Computed values

crystal; system; theory; remark; result
wurtzite GaN with Zn on 4.17% of the cation sites and Ti on 4.17% of the cation sites; stress-free, one quasi-random Ga44Zn2Ti2N48 cell; DFT-LDA; not checked against measurements; electromechanical coupling kt² 1.8 %
bare Co(0001) surface; "surface Co atom (bonded to 9 Co, and to O of the adsorbate; 0.1 Å above the adsorbate-free surface's top heavy atom; one of 3 alike) beside intact adsorbed O2, at a coverage of 1.19/nm²"; r²SCAN+rVV10; at best metastable, as a reacted form is lower; "shortest bond length Co-Co 2.41 Å; longest bond length Co-Co 2.63 Å; bond length Co-O (to the adsorbate) 1.92 Å"
amorphous phase of In-Ga-Zn-O with 4:1:1 cation stoichiometry; "O atom (of a hydroxyl; neighbours Zn at 1.92 Å (which has 5 O), In at 2.26 Å (5 O); H at 0.974 Å; 0.97 Å from the defect) at interstitial H (charge -1; as a hydroxyl; nearest metals Zn at 2.5 Å, In at 2.8 Å, In at 2.8 Å, Ga at 3.0 Å and Ga at 3.1 Å)"; LAK ΔSCF on r²SCAN geometries; "a learned potential made the glass; it may ionize in a larger cell; metals trap two of the electrons, and in HSE06 such forms are almost never as stable as charge +1; without the cell's charged background, about 0.2 eV higher per unit of positive charge"; core-level O 1s binding-energy shift (relative to its element's mean in the defect-free film) 0.59 eV
amorphous In2O3; "In atom (neighbours O at 2.12, 2.15, 2.30, 2.31, 2.39 and 2.58 Å; H at 1.84 Å; nearest metal In at 3.14 Å; 1.84 Å from the defect) at interstitial H (charge -1; as H on metal; nearest metals In at 1.8 Å, In at 2.0 Å, In at 2.2 Å, In at 3.0 Å and In at 3.4 Å)"; r2SCAN meta-GGA; "not checked against measurements; a learned potential made the glass; usually not the lowest form at this charge; includes a lasting rearrangement of the glass; without the cell's charged background, about 0.2 eV higher per unit of positive charge; with the core hole its sign may differ"; "initial-state In 1s binding-energy shift (relative to its element's mean in the defect-free film) 0.29 eV; initial-state In 1s binding-energy shift (relative to the same atom without the defect) -0.25 eV"